DFT results

Compound, Space group, Theory, Lowest intraband plasma frequency over all polarization directions [eV], ħω_p (largest principal component) [eV], ω_p (E ∥ a) [eV], Unscreened plasma frequency along b [eV], "ω_p,c [eV]", Square root of the Fermi-surface average of v_F² [10⁵ m/s]
Sc4SbS3, P63/mmc, DFT (r2SCAN), 1.63, 4.04, 4.04, 4.04, 1.63, 3.94